Calculated properties

- amorphous silicon aluminum magnesium oxide (Al/(Si+Al+Mg) = 0.32, Mg/(Si+Al+Mg) = 0.18): a learned potential density 2.518 g/cm^3, number density of atoms 75.243 atoms/nm³, mean cation co-ordination number 4.215
- Zr–Mo–Ni metallic glass (51 at.% Zr, 35 at.% Mo and 14 at.% Ni): DFT (r2SCAN) (remark: a learned potential made the glass) density 7.835 g/cm^3, average coordination number Z 12.553, bond length (mean) 3.006 angstrom, per-atom formation energy 0.051 eV per atom
- amorphous silicon tantalum aluminum tellurium oxide (Si/(Si+Ta+Al+Te) = 0.24, Ta/(Si+Ta+Al+Te) = 0.19, Al/(Si+Ta+Al+Te) = 0.06): r²SCAN+rVV10 (remark: a learned potential made the glass) density 5.087 g/cm^3, E 56.027 GPa, mean number of nearest neighbours around a cation 4.299, bond length (mean) 1.866 angstrom, per-atom formation energy -2.040 eV per atom
- amorphous Ge28Ga7Te65: a learned potential density 5.326 g/cm^3, number density of atoms 29.653 atoms/nm³, MCN 2.829
- a-Ge–Sb–Se (35 at.% Ge, 20 at.% Sb and 45 at.% Se): r²SCAN+rVV10 (remark: a learned potential made the glass) density 5.053 g/cm^3, E 30.246 GPa, average coordination number Z 2.967, bond length (mean) 2.545 angstrom, per-atom formation energy -0.098 eV per atom
- a-(In$_{0.54}$Ga$_{0.46}$)$_2$O$_3$: r²SCAN+rVV10 (remark: a learned potential made the glass) density 6.261 g/cm^3, E 116.139 GPa, mean number of nearest neighbours around a cation 5.192, bond length (mean) 2.051 angstrom, per-atom formation energy -1.887 eV per atom
- a-HfYON (27.1 at.% Hf, 9.5 at.% Y, 53.2 at.% O and 10.1 at.% N): r²SCAN+rVV10 (remark: a learned potential made the glass) density 8.503 g/cm^3, E 135.666 GPa, mean number of nearest neighbours around a cation 6.193, bond length (mean) 2.172 angstrom, per-atom formation energy -3.413 eV per atom
- a-Ge–Si–Sb–Se (21 at.% Ge, 8 at.% Si, 24 at.% Sb and 47 at.% Se): a learned potential density 4.666 g/cm^3, number density of atoms 33.514 atoms/nm³, MCN 2.919